Calculated properties

triclinic Br5ClGaLuRb2 [#1] | GGA-PBEsol | mean electronic relative permittivity: 3.619 | long-wavelength refractive index (mean over directions): 1.902
Ag3VSe4 [P-43m] | GGA-PBEsol (remark: doubtful) | mean electronic relative permittivity: 7.113 | mean lattice thermal conductivity at 300 K: 2.131 W/(m K) | mean lattice thermal conductivity at 300 K with a single isotope of each element: 2.139 W/(m K) | long-wavelength refractive index (mean over directions): 2.667
tetragonal CsLiSe [#129] | r2SCAN meta-GGA | mean electronic relative permittivity: 4.051 | long-wavelength refractive index (mean over directions): 2.013 | birefringence (extraordinary less ordinary index): -0.061
FrCsKLaI6 [F-43m] | r²SCAN+D3(BJ) | mean electronic relative permittivity: 3.058 | long-wavelength refractive index (mean over directions): 1.749 | birefringence (extraordinary less ordinary index): 0.000